Q: What does r2SCAN give for AgGaTe2 (space group I-42d)?
A: The energy of formation is -0.34 eV per atom.
As measured, it has a formation enthalpy of -119.6 kJ/mol (298 K, EMF).

Task: estimate the r2SCAN result for CaGe2O5 (space group P-1).
Answer: energy of formation -2.28 eV per atom

Task: estimate the r2SCAN result for orthorhombic Zr2Ga3 (space group Fdd2, orthorhombic).
Answer: energy of formation -0.69 eV per atom

Task: estimate the r2SCAN result for tetragonal Rh7Sn (space group P4/mmm, tetragonal).
Answer: energy of formation -0.12 eV per atom